Al1 Mo5 in C2/m was studied in r²SCAN, where its B0 equals 235 GPa.
Within GGA-PBEsol, In5 Zn2 Zr4 in P2/m is found to have a B0 of 101 GPa.